aqueous Sn(OH)₃-OSn(OH)₃ + HF₂⁻ reaction (Sn–O cleavage, SnO₂ cluster model), 3 further explicit waters, etchant at 1 mol/L, a path on which the metal first binds the new group | ωB97M-V/SMD//B3LYP-D4 (remark: this method missed its lab check; the metal has fewer neighbors than in many solids, so may react far more easily than its film; the metal may hold too few waters; ωB97M-V's barriers on metals are below measured ones; forms with a further bridge, which can be much lower, were left out) | gas-phase electronic contribution to the activation free energy at 25 °C: 3.8 kJ/mol | continuum solvation correction ΔΔG_solv to the free-energy barrier at 25 °C: 51.5 kJ/mol | zero-point vibrational energy (ZPVE) contribution to the Gibbs energy of activation at 25 °C: 0.1 kJ/mol | thermal enthalpy component of the free energy barrier at 25 °C: 0.4 kJ/mol | entropy term (-TΔS) of the free energy barrier at 25 °C: -1.9 kJ/mol